α-quartz SiO2(10-10) with 7.6 vicinal silanols per nm², etch step (*O)2SiF2 + Cl2(g) → (*O)SiClF2 + *OCl (Cl2 breaking the Si-O back bond; once the site has reacted with 1 HF), 1.31 nm² cell / r²SCAN+rVV10 / highest occupied level of the slab (before the step, relative to vacuum): -8.29 eV / lowest unoccupied level of the slab (before the step, relative to vacuum): -2.08 eV / change in the cell's outward dipole (at the transition state, from the surface before the step): -0.11 e Å
adsorbate-free rutile SnO2(110), etch step *SnBr2 + HBr(g) → *SnBr2-Br + H (on 1 O) (HBr splitting its H-Br bond; once the site has reacted with 2 HBr), computational cell spanning 1.29 nm² in the surface plane / r²SCAN+rVV10 (remark: sensitive to the slab's thickness) / highest occupied level of the slab (before the step, relative to vacuum): -7.25 eV / lowest unoccupied level of the slab (before the step, relative to vacuum): -6.29 eV